The (100) surface of Cs2CuSbCl6 (space group Fm-3m) was studied in DFT-r2SCAN, where its E_surf equals 0.20 J m⁻². Within DFT-r2SCAN, a (201) slab of orthorhombic manganese rhodium silicide (MnRhSi) (space group Pnma, No. 62) is found to have an E_surf of 1.81 J m⁻².